r2SCAN+rVV10 with HSE06 band edges predicts that the MgTa$_{2}$O$_{6}$(100)/orthorhombic BaTiO$_{3}$(100) heterojunction has a valence offset (film less substrate) of -0.29 eV and a conduction offset (film less substrate) of 0.64 eV. r2SCAN+rVV10 with HSE06 band edges gives the CdO(100)/SiC$_{2}$N$_{4}$(100) heterojunction a valence offset (film less substrate) of -0.19 eV and a conduction offset (film less substrate) of -4.88 eV. r2SCAN+rVV10 predicts that Rh(001) bonded to ScPO$_{4}$(100) has a spacing of 1.96 Å. a dielectric-dependent hybrid with spin–orbit coupling gives the interface of β-Al1.25In0.25Ga0.5O3 with β-(Al0.375Ga0.625)2O3 on a (001) β-(Al0.375Ga0.625)2O3 substrate (remark: this method failed a lab check: barrier for holes) a hole barrier from the first layer into the second of -0.129 eV. r2SCAN+rVV10 predicts that Cd(0001) bonded to NiGe(111) has a work of separation of 1.15 J/m², a work of adhesion (at most twice the metal's surface energy) of 0.92 J/m², a contact angle of 0 degrees and a spacing of 2.13 Å. r2SCAN+rVV10 gives AgGaS$_{2}$(110)/SiO$_{2}$(101) (P4$_{1}$2$_{1}$2) a shortest distance across of 1.81 Å and an interface dipole of -1.95 eV. r2SCAN+rVV10 with HSE06 band edges predicts that the SiO$_{2}$(101) (P4$_{1}$2$_{1}$2)/Tm$_{2}$O$_{2}$S(0001) heterojunction (remark: 4f levels left out) has a valence offset (film less substrate) of -3.09 eV and a conduction offset (film less substrate) of 0.34 eV. r2SCAN+rVV10 predicts that Nb(110) bonded to TiO2-terminated BaTiO$_{3}$(001) has a spacing of 1.81 Å. r2SCAN with HSE06 band edges gives the ScPd$_{2}$Ga/N-terminated diamond(111) interface (remark: this method failed its lab check) an electron barrier of 0.59 eV and a hole barrier of 4.71 eV. r²SCAN predicts that the HfB$_{2}$/diamond(110) interface has an interface energy of 5.07 J/m². r2SCAN with HSE06 band edges predicts that the Be$_{5}$Au/InGaAs$_{2}$(110) interface (remark: this method failed its lab check) has an electron barrier of -0.05 eV and a hole barrier of 0.57 eV. r²SCAN predicts that N_O substitutional defect at the interface between Au(001) and β-Ga$_{2}$O$_{3}$(100) (2.83×10¹⁴ per cm²) (remark: an idealized interface; this method failed its lab check on Si and Ge) has an electron barrier of 0.67 eV and a hole barrier of 2.36 eV. r2SCAN+rVV10 gives RuB$_{2}$(110)/cubic GaN(110) a shortest distance across of 1.51 Å and an interface dipole of 0.94 eV. r2SCAN+rVV10 gives MnPt(110)/BiF$_{3}$(101) (remark: this method failed a lab check: work of separation) a work of separation of 1.03 J/m². r2SCAN+rVV10 gives Nb$_{5}$Se$_{4}$(110)/NbAu$_{2}$(10-10) a work of separation of 2.51 J/m², a shortest distance across of 2.62 Å and a contact potential of -0.14 eV. HSE06 with spin–orbit coupling predicts that the interface of AlGaAs (Al content 75%) with Al$_{0.25}$Ga$_{0.75}$P$_{0.6875}$Sb$_{0.3125}$ on a (001) GaAs substrate has an electron barrier from the first layer into the second of 0.041 eV, a hole barrier from the first layer into the second of -0.504 eV, a calculated first layer's gap of 1.961 eV and a calculated second layer's gap of 1.498 eV. a dielectric-dependent hybrid with spin–orbit coupling gives Ba0.5Pb0.5Sn0.5Ge0.5O3/LaInO3 on LaScO3(001) a hole barrier from the first layer into the second of -0.227 eV, a calculated first layer's gap of 1.860 eV and a calculated second layer's gap of 4.882 eV. r2SCAN+rVV10 with HSE06 band edges gives Ir(111) bonded to rutile-structured SiO$_{2}$(100) an electron barrier of 3.27 eV. r²SCAN predicts that an interstitial oxygen impurity at the film-substrate interface of Si$_{0.75}$Ge$_{0.25}$ on Si(001) (1.69×10¹⁴ per cm²) (remark: the alloy is an ordered stand-in; a nearly equal site gives another shift) has a segregation energy (from the interior of Si) of -0.05 eV, a segregation energy (from the interior of Si0.75Ge0.25) of 0.03 eV, a partition energy (inside Si0.75Ge0.25 less inside Si) of -0.07 eV and a shift of the band offsets (Si0.75Ge0.25 less Si) of 0.07 eV. r2SCAN with HSE06 band edges gives ScAg on 6H-SiC(0001) (remark: this method failed its lab check) an electron barrier of 1.21 eV and a hole barrier of 1.70 eV. r2SCAN+rVV10 predicts that P3121 GaPO4(0001) on R-3m KPrTe2(0001) has a work of separation of 1.25 J/m², a shortest distance across of 2.46 Å and an interface dipole of 5.88 eV. dielectric-dependent PBE0 predicts that amorphous Sn0.6Nb0.4O2.2 on monolayer WS2 (remark: a learned potential made the glass; this method failed its lab check) has a calculated insulator gap of 4.324 eV. r2SCAN+rVV10 with HSE06 band edges predicts that the hexagonal GaN(10-10)/V$_{2}$O$_{5}$(001) heterojunction has a valence offset (film less substrate) of 1.62 eV and a conduction offset (film less substrate) of 1.99 eV. r²SCAN gives the Ir/diamond(111) interface an interface energy of 3.43 J/m².